Calculated properties

| formula | space group | functional | electrostatic potential step across the monolayer [eV] | single-layer thickness (outermost atoms, center to center) [angstrom] | bulk interlayer spacing [angstrom] | minimum interlayer atom–atom distance [angstrom] |
|---|---|---|---|---|---|---|
| BiSb$_2$ | Cm, no. 8 | r²SCAN+rVV10 | 0.43 | 1.69 | 3.87 | 3.41 |
| TeSe$_4$ | Cc, no. 9 | r²SCAN+rVV10 | 0.04 | 3.80 | 6.56 | 3.30 |